Computed values

Q: What does DFT-r2SCAN give for an In atom (bonded to 6 O; 3.88 Å from the defect) at interstitial H (charge +1; as a hydroxyl; nearest metals Zn at 2.4 Å, In at 2.7 Å, In at 2.8 Å, In at 3.0 Å and In at 3.5 Å) in amorphous indium zinc oxide with an atomic In:Zn ratio of 5:1 (remark: not checked against measurements; a learned potential made the glass; without the cell's charged background, about 0.2 eV higher per unit of positive charge; with the core hole its sign may differ)?
A: The initial-state In 1s core-level binding energy shift relative to the In average in the defect-free film is -0.64 eV and the initial-state chemical shift of the In 1s XPS binding energy from the same atom's defect-free value is 0.02 eV.

Q: What does DFT-r2SCAN give for an In atom (with a share of the trapped electrons; neighbours O at 2.11, 2.11 and 2.18 Å; nearest metal Zn at 2.90 Å; 1.37 Å from the defect) at an O vacancy (charge 0; the missing O was bonded to 2 In and 2 Zn; nearest metals In at 1.4 Å, Zn at 1.7 Å, In at 2.6 Å, Zn at 2.7 Å and Zn at 3.0 Å) in amorphous indium zinc oxide with an atomic In:Zn ratio of 1:1 (remark: not checked against measurements; a learned potential made the glass; it may ionize in a larger cell; with the core hole its sign may differ)?
A: The initial-state In 1s core-level binding energy shift relative to the In average in the defect-free film is 0.41 eV and the initial-state chemical shift of the In 1s XPS binding energy from the same atom's defect-free value is 0.34 eV.

Task: estimate the DFT-r2SCAN result for an In atom (bonded to 5 O and 1 H; to 6 O without the defect; 1.85 Å from the defect) at an O vacancy with one H 2.9 Å away (charge -1; as H on metal; the missing O was bonded to 2 In, 1 Ga and 1 Zn; the metals nearest to the vacant site are In at 1.4 Å, Ga at 1.7 Å, In at 2.5 Å, Zn at 2.5 Å and In at 3.6 Å) in non-crystalline In–Ga–Zn oxide with [In]:[Ga]:[Zn] = 3:1:1 (remark: not checked against measurements; a learned potential made the glass; metals trap two of the electrons, and in HSE06 such forms are almost never as stable as charge +1; without the cell's charged background, about 0.2 eV higher per unit of positive charge; with the core hole its sign may differ).
Answer: initial-state In 1s core-level binding energy shift relative to the In average in the defect-free film -0.14 eV and initial-state chemical shift of the In 1s XPS binding energy from the same atom's defect-free value -0.06 eV

Task: estimate the DFT-r2SCAN result for an In atom (bonded to 6 O; 3.24 Å from the defect) at an O vacancy with one H 3.3 Å away (charge -1; as H on metal; the missing O was bonded to 2 In and 2 Zn; the metals nearest to the vacant site are In at 1.6 Å, Zn at 1.8 Å, Zn at 2.0 Å, Zn at 2.3 Å and Zn at 3.6 Å) in non-crystalline In–Ga–Zn oxide with [In]:[Ga]:[Zn] = 5:1:6 (remark: not checked against measurements; a learned potential made the glass; it may ionize in a larger cell; metals trap two of the electrons, and in HSE06 such forms are almost never as stable as charge +1; without the cell's charged background, about 0.2 eV higher per unit of positive charge; with the core hole its sign may differ).
Answer: initial-state In 1s core-level binding energy shift relative to the In average in the defect-free film -0.31 eV and initial-state chemical shift of the In 1s XPS binding energy from the same atom's defect-free value -0.10 eV

Task: estimate the DFT-r2SCAN result for an In atom (bonded to 6 O; 3.85 Å from the defect) at an O vacancy holding one H (charge -1; as H on metal; the missing O was bonded to 2 In and 1 Zn; nearest metals In at 1.4 Å, In at 2.0 Å, Zn at 3.1 Å, Zn at 3.2 Å and In at 3.7 Å) in amorphous indium zinc oxide with an atomic In:Zn ratio of 2:1 (remark: not checked against measurements; a learned potential made the glass; metals trap two of the electrons, and in HSE06 such forms are almost never as stable as charge +1; includes a lasting rearrangement of the glass; without the cell's charged background, about 0.2 eV higher per unit of positive charge; with the core hole its sign may differ).
Answer: initial-state In 1s core-level binding energy shift relative to the In average in the defect-free film -0.18 eV and initial-state chemical shift of the In 1s XPS binding energy from the same atom's defect-free value 0.16 eV

Q: What does DFT-r2SCAN give for an In atom (bonded to 5 O; to 6 O without the defect; 2.38 Å from the defect) at an O vacancy (charge 0; the missing O was bonded to 4 In; nearest metals In at 1.9 Å, In at 2.0 Å, In at 2.4 Å, In at 2.5 Å and In at 3.6 Å) in In2O3 with an amorphous structure (remark: not checked against measurements; a learned potential made the glass; it may ionize in a larger cell; with the core hole its sign may differ)?
A: The initial-state In 1s core-level binding energy shift relative to the In average in the defect-free film is -0.24 eV and the initial-state chemical shift of the In 1s XPS binding energy from the same atom's defect-free value is 0.46 eV.

Task: estimate the DFT-r2SCAN result for an In atom (bonded to 5 O; 3.89 Å from the defect) at an O vacancy holding one H (charge +1; as H on metal; the missing O was bonded to 1 In and 2 Ga; nearest metals In at 1.6 Å, Ga at 1.9 Å, Ga at 3.2 Å, In at 3.2 Å and Ga at 3.3 Å) in amorphous indium gallium oxide with an atomic In:Ga ratio of 2:1 (remark: not checked against measurements; a learned potential made the glass; includes a lasting rearrangement of the glass; without the cell's charged background, about 0.2 eV higher per unit of positive charge; with the core hole its sign may differ).
Answer: initial-state In 1s core-level binding energy shift relative to the In average in the defect-free film -0.22 eV and initial-state chemical shift of the In 1s XPS binding energy from the same atom's defect-free value -0.16 eV

Q: What does DFT-r2SCAN give for an In atom (bonded to 5 O; 3.24 Å from the defect) at an O vacancy holding two H (charge 0; as two H on metals; the missing O was bonded to 3 In; nearest metals In at 2.1 Å, In at 2.2 Å, In at 2.2 Å, In at 3.0 Å and In at 3.4 Å) in non-crystalline In–Ga–Zn oxide with [In]:[Ga]:[Zn] = 4:1:1 (remark: not checked against measurements; a learned potential made the glass; with the core hole its sign may differ)?
A: The initial-state In 1s core-level binding energy shift relative to the In average in the defect-free film is 0.28 eV and the initial-state chemical shift of the In 1s XPS binding energy from the same atom's defect-free value is -0.05 eV.

Task: estimate the DFT-r2SCAN result for an In atom (bonded to 5 O; 3.03 Å from the defect) at an O vacancy holding two H (charge 0; as two H on metals; the missing O was bonded to 3 In and 1 Ga; nearest metals Ga at 1.8 Å, In at 2.3 Å, In at 2.4 Å, In at 2.5 Å and In at 3.6 Å) in amorphous In-Ga-Zn oxide (In:Ga:Zn = 10:1:1) (remark: not checked against measurements; a learned potential made the glass; includes a lasting rearrangement of the glass; with the core hole its sign may differ).
Answer: initial-state In 1s core-level binding energy shift relative to the In average in the defect-free film -0.43 eV and initial-state chemical shift of the In 1s XPS binding energy from the same atom's defect-free value -0.11 eV

Task: estimate the DFT-r2SCAN result for an In atom (bonded to 6 O; to 5 O without the defect; 3.96 Å from the defect) at interstitial H (charge -1; as H on metal; nearest metals Ga at 1.6 Å, Ga at 2.2 Å, Ga at 2.6 Å, In at 2.8 Å and Ga at 3.1 Å) in amorphous indium gallium oxide with an atomic In:Ga ratio of 1:2 (remark: not checked against measurements; a learned potential made the glass; usually not the lowest form at this charge; without the cell's charged background, about 0.2 eV higher per unit of positive charge; with the core hole its sign may differ).
Answer: initial-state In 1s core-level binding energy shift relative to the In average in the defect-free film -0.08 eV and initial-state chemical shift of the In 1s XPS binding energy from the same atom's defect-free value -0.03 eV

Task: estimate the DFT-r2SCAN result for an In atom (bonded to 6 O; 3.01 Å from the defect) at an O vacancy holding two H (charge +2; as one H on metal and a hydroxyl; the missing O was bonded to 2 In and 2 Ga; nearest metals Ga at 1.8 Å, In at 2.4 Å, Ga at 2.4 Å, In at 2.4 Å and Ga at 3.4 Å) in amorphous indium gallium oxide with an atomic In:Ga ratio of 3:1 (remark: not checked against measurements; a learned potential made the glass; without the cell's charged background, about 0.2 eV higher per unit of positive charge; with the core hole its sign may differ).
Answer: initial-state In 1s core-level binding energy shift relative to the In average in the defect-free film 0.12 eV and initial-state chemical shift of the In 1s XPS binding energy from the same atom's defect-free value -0.11 eV

Task: estimate the DFT-r2SCAN result for an In atom (bonded to 6 O; 3.49 Å from the defect) at an O vacancy holding one H (charge -1; as H on metal; the missing O was bonded to 3 Ga; nearest metals Ga at 1.7 Å, Ga at 2.0 Å, Ga at 2.2 Å, Ga at 3.0 Å and Zn at 3.3 Å) in amorphous InGaZnO4 quenched at 3 K/ps (remark: not checked against measurements; a learned potential made the glass; metals trap two of the electrons, and in HSE06 such forms are almost never as stable as charge +1; without the cell's charged background, about 0.2 eV higher per unit of positive charge; with the core hole its sign may differ).
Answer: initial-state In 1s core-level binding energy shift relative to the In average in the defect-free film -0.21 eV and initial-state chemical shift of the In 1s XPS binding energy from the same atom's defect-free value 0.05 eV

Q: What does DFT-r2SCAN give for an In atom (bonded to 6 O; 3.86 Å from the defect) at an O vacancy (charge 0; the missing O was bonded to 1 In and 2 Zn; nearest metals Zn at 1.6 Å, In at 1.6 Å, Zn at 1.9 Å, Ga at 3.4 Å and Ga at 3.6 Å) in amorphous In-Ga-Zn oxide (In:Ga:Zn = 1:2:1) (remark: not checked against measurements; a learned potential made the glass; with the core hole its sign may differ)?
A: The initial-state In 1s core-level binding energy shift relative to the In average in the defect-free film is -0.47 eV and the initial-state chemical shift of the In 1s XPS binding energy from the same atom's defect-free value is -0.04 eV.

Task: estimate the DFT-r2SCAN result for an In atom (bonded to 6 O; 3.87 Å from the defect) at interstitial H (charge -1; as H on metal; nearest metals Ga at 1.6 Å, In at 2.0 Å, Zn at 3.0 Å, Ga at 3.1 Å and In at 3.5 Å) in amorphous In-Ga-Zn oxide (In:Ga:Zn = 2:3:1) (remark: not checked against measurements; a learned potential made the glass; usually not the lowest form at this charge; includes a lasting rearrangement of the glass; without the cell's charged background, about 0.2 eV higher per unit of positive charge; with the core hole its sign may differ).
Answer: initial-state In 1s core-level binding energy shift relative to the In average in the defect-free film -0.14 eV and initial-state chemical shift of the In 1s XPS binding energy from the same atom's defect-free value -0.03 eV

Q: What does DFT-r2SCAN give for an In atom (bonded to 5 O; 3.80 Å from the defect) at interstitial H (charge -1; as H on metal; nearest metals Ga at 1.6 Å, Ga at 2.1 Å, In at 3.1 Å, Ga at 3.3 Å and Ga at 3.4 Å) in non-crystalline In–Ga–Zn oxide with [In]:[Ga]:[Zn] = 1:4:1 (remark: not checked against measurements; a learned potential made the glass; usually not the lowest form at this charge; includes a lasting rearrangement of the glass; without the cell's charged background, about 0.2 eV higher per unit of positive charge; with the core hole its sign may differ)?
A: The initial-state In 1s core-level binding energy shift relative to the In average in the defect-free film is 0.40 eV and the initial-state chemical shift of the In 1s XPS binding energy from the same atom's defect-free value is 0.02 eV.

Task: estimate the DFT-r2SCAN result for an In atom (bonded to 5 O; to 6 O without the defect; 2.65 Å from the defect) at interstitial H (charge +1; as a hydroxyl; nearest metals Ga at 2.3 Å, In at 2.7 Å, In at 2.7 Å, In at 2.9 Å and In at 2.9 Å) in amorphous In-Ga-Zn oxide (In:Ga:Zn = 3:1:2) (remark: not checked against measurements; a learned potential made the glass; includes a lasting rearrangement of the glass; without the cell's charged background, about 0.2 eV higher per unit of positive charge; with the core hole its sign may differ).
Answer: initial-state In 1s core-level binding energy shift relative to the In average in the defect-free film 0.01 eV and initial-state chemical shift of the In 1s XPS binding energy from the same atom's defect-free value 0.08 eV